Compound & Space group & Theory & Result \\
\hline
Fr3ZnBr5 & I4/mcm, #140 & r2SCAN+rVV10 & calculated min. direct gap 4.09 eV; calculated band gap including spin-orbit coupling 3.94 eV; calculated direct band gap with SOC 3.94 eV \\
C18H14Cl2PdS2 & P-1, #2 & r2SCAN+rVV10 & calculated min. direct gap 2.26 eV \\
AuOsBr6 & C2/m, #12 & HSE06 & calculated min. direct gap 1.31 eV \\
Li5Fe5Ti2O12 & C2, #5 & r2SCAN+U & calculated min. direct gap 1.33 eV \\
YCrWO6 & P-31c, #163 & HSE06 & calculated min. direct gap 3.85 eV; calculated band gap including spin-orbit coupling 3.60 eV \\
Li2BaIrBr8 & P2/m & HSE06 & calculated min. direct gap 1.09 eV \\
CrPSeS3 & C2/m, #12 & HSE06 & calculated min. direct gap 2.16 eV \\
Pb4Eu3BiO14 & R-3m, #166 & HSE06 & calculated min. direct gap 2.57 eV \\
TlLaTeSe & R3m & HSE06 & calculated min. direct gap 2.54 eV; calculated band gap including spin-orbit coupling 1.63 eV; calculated direct band gap with SOC 2.24 eV \\
CsHBr2 & I4/mcm, #140 & HSE06 & calculated min. direct gap 5.83 eV; calculated band gap including spin-orbit coupling 5.64 eV; calculated direct band gap with SOC 5.64 eV \\
Hf2CoIrBi2 & Pm & HSE06 & calculated min. direct gap 0.85 eV; calculated band gap including spin-orbit coupling 0.77 eV; calculated direct band gap with SOC 0.77 eV \\
BaCa2CdBr8 & P2/m & HSE06 & calculated min. direct gap 4.37 eV; calculated band gap including spin-orbit coupling 4.28 eV \\